DFT results

[DFT (r2SCAN)] Fe5Zn2Si (#65) (remark: not the ground state; doubtful: it includes the strain energy of another functional's geometry): energy of formation = -0.03 eV/atom
[DFT (r2SCAN)] Zn7Cu (#69), -4.5% biaxial strain in the (010) plane, other dimensions held: mean in-plane stress, positive in tension = -12.95 GPa
[PET-OMat-S (machine-learned potential)] ZrIn2Ga (I4/mmm): energy of formation = -0.31 eV/atom
[WC] Rb3CrTe4 (#217), -1.5% biaxial strain in the (001) plane, other dimensions held: density of states within about 0.2 eV of the Fermi level = 0.559 states/eV per atom, spin polarisation near the Fermi level = 98.44 %, largest spin moment on one atom = 1.881 μB
[PET-OMat-S (machine-learned potential)] CsRbPdGe2 (P-6m2): bulk modulus = 16 GPa
[MS0] Co6HfTaTiSi6 (#42), at 15 GPa: density of states within about 0.4 eV of the Fermi level = 0.385 states/eV per atom
[DFT (LDA)] Cs3Cu2I (P4/mmm): shear modulus (Hill average) = 7.94 GPa, Young's modulus (Hill average) = 20.61 GPa, elastic constant C11 = 28.25 GPa, elastic constant C12 = 14.94 GPa, elastic constant C13 = 7.21 GPa, elastic constant C33 = 37.43 GPa
[MACE-MPA-0 (machine-learned potential)] Ru7Co (P-6m2): lowest optical phonon at the zone centre (negative if imaginary) = 66.59 cm⁻¹